Calculated properties

NbSi3C4 in P3m1, neutral vacant carbon site (site 1 of 4), 32-atom simulation cell by GFN1-xTB (tight binding) → DOS near EF (about ±0.4 eV) 0.556 states/eV per atom